Computed values

HSE06 with r²SCAN's spin-orbit shift predicts that a MoSSe/PtTeS van der Waals heterostructure has a calculated lower sheet's gap of 1.230 eV and a calculated upper sheet's gap of 1.938 eV.
r²SCAN with HSE06 band edges gives PdSn3 on c-BN(110) (remark: this method failed its lab check) an electron barrier of 2.42 eV and a hole barrier of 3.36 eV.
r²SCAN+rVV10 gives Ag3Sn(100) [Pmmn]/zinc metasilicate (100) [C2/c] a shortest distance across of 2.18 Å.
r²SCAN gives crystalline hafnium carbide on a hafnium oxide substrate (remark: a learned potential made the glass) a work function of the parted electrode of 3.920 eV and a unrelaxed work of separation of 1.864 J/m².
r²SCAN with HSE06 band edges predicts that ScNi2 on In2AsP(001) (remark: this method failed its lab check) has an electron barrier of -0.27 eV and a hole barrier of 1.02 eV.
r²SCAN with HSE06 band edges predicts that titanium monosilicide on aluminum antimonide (110) (remark: this method failed a lab check: a barrier's change between two contacts on one III–V crystal; this method failed a lab check: a barrier's change between two nitrides or other such compounds on Si or Ge) has an electron barrier of 0.86 eV and a hole barrier of 0.71 eV.
r²SCAN+rVV10 gives cobalt(0001) [P63/mmc]/boron nitride (0001) [P63/mmc] a shortest distance across of 2.15 Å and an interface dipole of 1.53 eV.
r²SCAN with HSE06 band edges predicts that Ta2Co on gallium nitride (000-1) (remark: this method failed its lab check) has an electron barrier of 1.04 eV and a hole barrier of 2.11 eV.
r²SCAN with HSE06 band edges gives C49-TiSi2 on gallium nitride (0001) (remark: this method failed its lab check) an electron barrier of 0.31 eV and a hole barrier of 2.84 eV.
r²SCAN+rVV10 with HSE06 band edges predicts that the beryllium telluride (110) [F-43m]/LaOS(111) [Cmce] heterojunction has a valence offset (film less substrate) of -0.90 eV and a conduction offset (film less substrate) of -1.03 eV.
HSE06+SOC gives the Ga0.1875Al0.8125As/gallium arsenide interface grown on GaAs(001) an electron barrier from the first layer into the second of -0.188 eV, a hole barrier from the first layer into the second of -0.475 eV, a calculated first layer's gap of 1.967 eV and a calculated second layer's gap of 1.304 eV.
r²SCAN+rVV10 predicts that a cadmium iodide/hafnium diselenide van der Waals heterostructure has a binding energy of 11.29 meV/Å², a spacing of 3.631 Å and an interface dipole of -0.091 eV.